Computed values

r²SCAN+SOC run on SrYO(BO₃) (Pnma, orthorhombic) finished: spin splitting ΔEVB = 0.00 meV, VB spin-splitting coefficient α = 0.00 eV Å, conduction-band spin splitting = 0.00 meV, conduction-band spin-splitting constant α = 0.00 eV Å
DFT (r2SCAN) run on Hf₄NbAl₃ (P4/mmm, tetragonal) finished: absolute value of eQV_zz/h at the niobium nucleus = 15.7 MHz, position of the highest-frequency peak in the niobium NQR spectrum = 2.61 MHz
DFT (r2SCAN) run on La2NiIr3Sn4 (P-4m2) finished: shortest Ir–Sn bond length = 2.60 Å, shortest Ni–Sn bond length = 2.62 Å, shortest La–Ir bond length = 3.43 Å
DFT (r2SCAN) run on Ac₂O₂Se (P3̄m1, trigonal) finished: E_above_hull = 8 meV atom⁻¹, crystal binding energy relative to isolated atoms = 6.41 eV per atom, ρ = 8.10 g/cm^3, E_form (SOC) = -3.352 eV per atom
DFT (r2SCAN) run on TmMnGe (P-62m) finished: interband ε2 at 0.5 eV = 31, interband ε2 at 0.75 eV = 26, interband ε2 at 1 eV = 22, interband ε2 at 1.25 eV = 17, interband ε2 at 1.5 eV = 18, interband ε2 at 2 eV = 19
DFT (r2SCAN) run on Cs3CaHg2F9 (P-3m1) finished: heat of formation = -2.7 eV per atom
DFT (r2SCAN) run on HfTiCSe (P6̄m2, hexagonal) finished: CIE 1976 lightness = 70, CIELAB a* (+ red, − green) = 0.00, CIELAB b* = 13, C*ab = 13
DFT (r2SCAN) run on Gd7O12 (R-3) finished: bulk modulus K = 138 GPa
DFT (r2SCAN) run on CuAlTeO₆ (P4₂nm, tetragonal) finished: hole eff. mass (ab plane) = 1.5 m_0, hole effective mass along the c axis = 1.8 m_0
r²SCAN+U run on SrMg₁₄VO₁₆ (Pmmm, orthorhombic) finished: volume per atom = 10 Å³/atom
DFT (r2SCAN) run on VFeAl₁₂ (Amm2, orthorhombic) finished: average atomic basin volume of vanadium from Bader analysis = 17.3 Å3, average atomic basin volume of iron from Bader analysis = 30.7 Å3, average atomic basin volume of aluminum from Bader analysis = 14.0 Å3
DFT (r2SCAN) run on Np₂Co₂In (P4/mbm, tetragonal) finished: volume per atom = 19 Å³/atom